Simulation summary

Formula	Symmetry	Case	Theory	Remark	Surface formation energy [J/m²]
orthorhombic AlAu2Pd3	Cmmm, #65	(010) facet, 18.6 Å thick	DFT (r2SCAN)	-	1.5
cubic Br6Cs2Ta	Fm-3m, #225	(110) facet, 3.8 Å thick	rev-vdW-DF2	doubtful: it includes the strain energy of another functional's geometry	0.2
rhombohedral Al4Cu2Ti	R3m, #160	(11-20) facet, 7.0 Å thick	SG4	doubtful: it includes the strain energy of another functional's geometry	1.5
Hf4MnFe3	P4/mmm	(110) surface, 4.4 Å film	DFT-PBEsol	-	2.3
Sc6Sb3AsSe2	C2/m	(010) surface, 11.8 Å film	DFT (r2SCAN)	-	1.0
Ti4AuZn	P4/mmm	(110) surface, 6.4 Å film	DFT (r2SCAN)	-	2.1
monoclinic Ge2La2Pd	C2/m, #12	(010) facet, 4.4 Å thick	rev-vdW-DF2	doubtful: it includes the strain energy of another functional's geometry	1.2
Mg2Pd4In3	P-3m1	(11-20) surface, 4.5 Å film	DFT (r2SCAN)	-	0.9
Ni2Si	Pmmn	(010) surface, 9.4 Å film	rev-vdW-DF2	doubtful: it includes the strain energy of another functional's geometry	2.2
rhombohedral O2Zr3	R-3c, #167	(10-11) facet, 11.5 Å thick	MS-PBEl	doubtful: it includes the strain energy of another functional's geometry	1.6
CsLiTeCl6	P312	(11-20) surface, 6.6 Å film	HSE03	doubtful: it includes the strain energy of another functional's geometry	0.2
Ca2BiS	R-3m	(11-20) surface, 8.0 Å film	DFT-PBEsol	-	0.7